crystal; symmetry; method; remark; mixing energy relative to InAu₃O₂ and InAg₃O₂ in the Pmma structure [meV/atom]
In₂Ag₅AuO₄; Pm, monoclinic; PW91; doubtful: it includes the strain energy of another functional's geometry; -13.59